Simulation summary

[LDA] Bi2S3, sheet: electron affinity (EA) = 4.62 eV
[PBE] Sb3BiSe2Te4, sheet: electron affinity (EA) = 4.46 eV
[PBEsol] HfSSe₅Sn₂, 2D sheet: electron affinity (EA) = 5.57 eV
[PW91] ordered InTe₀.₅Se₀.₅, 2D sheet, uniaxial ΔL/L_0 = +2% along the in-plane direction orthogonal to a shortest lattice vector (remark: doubtful): electron affinity (EA) = 4.27 eV
[PBE] GaIn₂Sb₃Se₉, 2D sheet (remark: doubtful): electron affinity (EA) = 4.43 eV
[PBEsol] BiSbSe2Te, sheet: electron affinity (EA) = 4.76 eV
[PBE] ordered In₀.₅AlGa₀.₅Se₃, 2D sheet (remark: doubtful): electron affinity (EA) = 5.32 eV
[PBE+D3(BJ)] Ge₂P₃Si, 2D sheet, biaxially strained in plane by +4.5%: electron affinity (EA) = 4.39 eV
[r²SCAN] SnSSe, sheet, -0.75% uniaxial strain in its plane, at right angles to a shortest lattice vector (remark: doubtful): electron affinity (EA) = 5.46 eV
[HSE06@PBE] ordered W₀.₅Mo₀.₅Se₂, 2D sheet: electron affinity (EA) = 3.36 eV
[PBE] PtS₂Se₂Zr, 2D sheet, biaxially strained in plane by +1.6% (remark: doubtful): electron affinity (EA) = 5.23 eV
[HSE06@PBE] GeSb₂Se₄, 2D sheet (remark: doubtful): electron affinity (EA) = 4.61 eV